Simulation summary

Formula & Case & Functional & Remark & Lowest maj.-spin V d-level centroid in the CB, E − E$_{VBM}$ [eV] & E$_{d}$,min − E$_{V}$ for the lowest majority-spin V d level in the conduction band [eV] & top of the lowest V d level for majority spin inside the conduction band, VBM-referenced [eV] & Occupancy of the lowest majority-spin V d resonance in the conduction band [%] & PDOS weight on V of the lowest majority-spin V-d conduction-band level [%] \\
\hline
vanadium-doped germanium (Fd-3m) with a substitutional dopant concentration of 6.8×10²⁰ cm⁻³ (1.56 at.%) & periodic charge-neutral doping, pristine r2SCAN lattice constants, SOC not included, using the L-valley conduction band edge & HSE06 on r2SCAN geometries & not checked against measurements & 0.910 & 0.910 & 0.910 & 0.0 & 26 \\